DFT results

Formula	Space group	Theory	Nb-site bond length averaged over the 4 nearest neighbours [angstrom]
Ca3Nb2O8	C2/m	r²SCAN	1.850
NbSi3C3Sn	Pm	r²SCAN	2.541